Calculated properties

When neutral V_Al in W4AlC3 (tungsten aluminum carbide) in P6_3/mmc (Al-rich) is calculated with r2SCAN, the defect formation energy is 1.37 eV.
When neutral V_O in rosiaite-type CoGeTeO6 (O-rich) is calculated with r2SCAN, the defect formation energy is 2.98 eV.
We ran r2SCAN on neutral V_O in Sr2La2Cu3O10 (strontium lanthanum copper oxide) in I4/mmm (O-rich) and found that its defect formation energy is 0.35 eV.
We ran r2SCAN on neutral V_N in ScTi5N3 (scandium titanium nitride) in Imma (N-rich) and found that its defect formation energy is 4.76 eV.
When neutral V_Ga in Al4Ga3MgLi7O15 in C2/m (Ga-rich) is calculated with r2SCAN, the defect formation energy is 9.14 eV.
When neutral V_Sr in Sr2Al3O6 (strontium aluminum oxide) in I-43m (Sr-rich) is calculated with r2SCAN, the defect formation energy is 2.72 eV.
When neutral V_N in Li6PuZr2N6 (lithium plutonium zirconium nitride) in P-31m (N-rich) is calculated with r2SCAN, the defect formation energy is 3.74 eV.
We ran r2SCAN on neutral V_Zn in Zn10NiSi9P20 in I-4 (Zn-rich) and found that its defect formation energy is 3.00 eV.
When neutral V_O in Ag7Nb8O24 (silver niobium oxide) in R3 (O-rich) is calculated with r2SCAN, the defect formation energy is 0.28 eV.
When a neutral O vacancy in KBa3Ir6O19 in R3 (O-rich) is calculated with r2SCAN, the defect formation energy is 0.34 eV.
We ran r2SCAN on neutral V_Zn in Zn21S20 (zinc sulfide) in Cm (Zn-rich) and found that its defect formation energy is 0.53 eV.
We ran r2SCAN on neutral V_Hf in Ca3HfZn10 intermetallic in Immm (Hf-rich) and found that its defect formation energy is 0.91 eV.
We ran r2SCAN on a neutral Cu vacancy in Cu8Ni4Fe3AlS16 in I-42m (Cu-rich) and found that its defect formation energy is 1.37 eV.
When neutral V_Se in ordered Na1.5Li0.5Mo3Se4 in P-1 (Se-rich) is calculated with r2SCAN, the defect formation energy is 3.47 eV.
We ran r2SCAN on neutral V_Al in AlTi4N4 (aluminum titanium nitride) in P6_3/mmc (Al-rich) and found that its defect formation energy is 2.62 eV.
We ran r2SCAN on a neutral N vacancy in InHf3N5 in Cmcm (N-rich) and found that its defect formation energy is 2.02 eV.